[hybrid DFT (HSE06)] Tl4SeS3 (Fmm2) (remark: doubtful: it includes the strain energy of another functional's geometry): mixing energy relative to TlSe and TlS in the I4/mcm structure = 3.274 meV/atom